Computed values

Calculations on the bond-breaking step HCOOH* → COOH* + H* on iodine-precovered molybdenum (321), 5.4 I nm⁻² (slab cell with a surface area of 1.11 nm²) with RPBE//rev-vdW-DF2 (remark: the layer rearranges into a higher form than its reference, and a lower one may exist; any barrier to entering the layer is left out; no saddle, as the path falls straight to the products) yield an E_max(proposed path) − E(gas-phase reactant) of 0.83 eV.